| compound | system | theory | IAO charge on Mn [e] | mean q_IAO per H₂PO₄ ligand [e] | average H2O ligand charge (IAO) [e] | maximum hydrogen IAO charge [e] | Mn spin population |
|---|---|---|---|---|---|---|---|
| aqueous-phase [Mn(H₂PO₄)₂(H₂O)₄] | octahedral, sextet, ligand bound by 2 phosphoryl O, protonated at phosphoryl O ×4; ligand, in any protonation state: phosphate | ωB97M-V/SMD//B3LYP-D4 with no outer waters | 1.45 | -0.82 | 0.05 | 0.439 | 4.80 |